Computed values

compound  symmetry  measured  method  result
Sr5Te4Se  I4/mmm, #139  -  r2SCAN+rVV10  theoretical band gap 2.1 eV
Fe2HgRbBr8  P-1, #2  -  r2SCAN+U+rVV10  ΔE_hull 70 meV atom⁻¹; ρ 4.30 g/cm³; formation enthalpy with spin-orbit coupling -0.845 eV/atom
LaScFe2Ge2C  Cm  -  r2SCAN meta-GGA  average Bader volume of La 20.6 Å^3; average Bader volume of Sc 12.1 Å^3; average Bader volume of Fe 13.3 Å^3; average Bader volume of Ge 22.4 Å^3; average Bader volume of C 14.4 Å^3
Fe2La2S5  Cmc21, #36  Néel temperature = 88 K (neutron diffraction)  r2SCAN meta-GGA  Néel temperature T_N 210 K; MFA critical temperature T_c 686 K; paramagnetic Curie temperature θ_p 590 K; magnon bandwidth 186 meV; speed of the fastest magnons 6.0 km s⁻¹; velocity of the slowest spin waves 3.5 km s⁻¹
Cs2Cu3CoF12  P1  -  r2SCAN+U  magnetization M 0.0 μB/atom
RhCaSb2  R3m, #160  -  r2SCAN+rVV10  shortest Rh–Sb bond length 2.65 Å; shortest Ca–Sb bond length 3.12 Å
UInRbBr6  P-31c, #163  -  r2SCAN+U  ΔE_hull 65 meV atom⁻¹; ρ 3.99 g/cm³
IrAcF7  P21, #4  -  r2SCAN meta-GGA  cell volume per atom 17 Å^3/atom